According to transition-state theory on optB88-vdW//r2SCAN+rVV10 (no better than guessing on published processes), the initial uptake of bis(ethylcyclopentadienyl)ruthenium after the inhibitor diethyl sulfide (100 Pa; a layer with a one-molecule gap in each cell wherever it stays) on bare Ru(0001) vs. methylated amorphous SiO2 standing in for SiOCH, σ(Si-CH3) = 2.8 nm⁻², σ(OH) = 1.4 nm⁻² (precursor partial pressure 10 Pa) (remark: r2SCAN+rVV10 missed its lab check on sticking probabilities; first steps on ideal surfaces, not a film's selectivity; one patch of a glass that a learned potential made; the limits are for a further step that takes 1 s or no time; the slab may have a lower form; this approach missed its lab check on selectivity; uptake on Ru(0001) is rough; uptake on SiOCH may be too high) has a lower limit of the common logarithm of the Ru(0001)-to-SiOCH uptake-rate ratio at 150 °C of 13.9 and an upper limit of log10(R_Ru(0001)/R_SiOCH) for uptake at 150 °C of 17.6.